Simulation summary

1. NiAs-type AlAs, biaxially strained by +2.4% in the (0001) plane: HSE06 lowest optical phonon frequency at Γ (imaginary shown as negative) 145.6 cm-1
2. CuTe [R3m]: PBEsol lowest optical phonon frequency at Γ (imaginary shown as negative) 62.37 cm-1
3. Mg2ZnO3 [Cc]: PBEsol lowest optical phonon frequency at Γ (imaginary shown as negative) 113.5 cm-1, average high-frequency dielectric constant 3.544, static refractive index n(0) averaged over directions 1.883
4. NbIr [P4/mmm], -1% uniaxial strain along [100]: PET-OMAD-S (machine-learned potential) lowest optical phonon frequency at Γ (imaginary shown as negative) 148.8 cm-1
5. Ag2Zn [I4/mmm], +2.4% biaxial strain in the (100) plane: r2SCAN lowest optical phonon frequency at Γ (imaginary shown as negative) 74.68 cm-1
6. InGaAlP3 [P3m1], biaxially strained by +1.5% in the (0001) plane: r2SCAN lowest optical phonon frequency at Γ (imaginary shown as negative) 60.87 cm-1, mean κ_lat (T = 300 K) 33.49 W/m-K, phonon thermal conductivity perpendicular to the c-axis at 300 K 38.52 W/m-K, phonon thermal conductivity along the c-axis at 300 K 23.44 W/m-K, mean phonon thermal conductivity κ_ph at 300 K, excluding phonon-isotope scattering 34.01 W/m-K
7. Nb7Au [P4/mmm]: r2SCAN lowest optical phonon frequency at Γ (imaginary shown as negative) 93.91 cm-1
8. WV3C4 [Amm2]: HSE06 lowest optical phonon frequency at Γ (imaginary shown as negative) 108.8 cm-1
9. SrWF6 [P312]: r2SCAN lowest optical phonon frequency at Γ (imaginary shown as negative) 45.58 cm-1
10. LiZnSbO4 [I-4]: PBEsol+U lowest optical phonon frequency at Γ (imaginary shown as negative) 145.9 cm-1
11. Cs4RbCuO2Te [P4/mmm], +1.12% [110]/[001] shear strain: r2SCAN lowest optical phonon frequency at Γ (imaginary shown as negative) 28.94 cm-1
12. Ti2PtS3Se3 [P3m1]: r²SCAN+D3(BJ) lowest optical phonon frequency at Γ (imaginary shown as negative) 24.24 cm-1
13. Fe2AlSi [P4/mmm]: MACE-MPA-0 (machine-learned potential) lowest optical phonon frequency at Γ (imaginary shown as negative) 191.7 cm-1
14. Ta5Rh [P4/mmm], biaxially strained by +2% in the (001) plane: HSE06 lowest optical phonon frequency at Γ (imaginary shown as negative) 67.04 cm-1
15. LiNbO3-type MgTiO3 [R3c], biaxially strained by -1% in the (10-10) plane: r2SCAN lowest optical phonon frequency at Γ (imaginary shown as negative) 252.8 cm-1, average high-frequency dielectric constant 4.725, static refractive index n(0) averaged over directions 2.174; vs observed: unstrained MgTiO3 (geikielite (hexagonal), R-3): refractive index = 2.19 (mean index)
16. KRbS [P63/mmc]: LDA lowest optical phonon frequency at Γ (imaginary shown as negative) 52.22 cm-1
17. B4P3Sb [P3m1]: BEEF-vdW lowest optical phonon frequency at Γ (imaginary shown as negative) 106.1 cm-1
18. Ca5Au2O8 [I4/mmm]: PBEsol lowest optical phonon frequency at Γ (imaginary shown as negative) -79.29 cm-1
19. Ga4AsPSb2 [I-4]: r2SCAN lowest optical phonon frequency at Γ (imaginary shown as negative) 71.66 cm-1
20. Ca3ZnO4 [Cmmm], under uniaxial strain of -2.4% in the [001] direction, other dimensions fixed: r2SCAN lowest optical phonon frequency at Γ (imaginary shown as negative) -38.05 cm-1, average high-frequency dielectric constant 3.858, static refractive index n(0) averaged over directions 1.964
21. Ca2Sc3GaTe8 [Pm]: PET-OMat-S (machine-learned potential) lowest optical phonon frequency at Γ (imaginary shown as negative) 10.59 cm-1
22. Mg3CdSTe3 [R3m], constrained to the Mg3ZnSTe3 lattice: r2SCAN lowest optical phonon frequency at Γ (imaginary shown as negative) 43.76 cm-1, average high-frequency dielectric constant 5.296, static refractive index n(0) averaged over directions 2.301, signed birefringence (n_ε − n_ω) -0.052
23. Cu2SiS3 [Cmc21], +2% uniaxial strain along [100]: r2SCAN lowest optical phonon frequency at Γ (imaginary shown as negative) 66.83 cm-1, average high-frequency dielectric constant 7.784, static refractive index n(0) averaged over directions 2.790
24. Pb3SnSe4 [R-3m], biaxially strained by -3% in the (0001) plane: BEEF-vdW lowest optical phonon frequency at Γ (imaginary shown as negative) -34.61 cm-1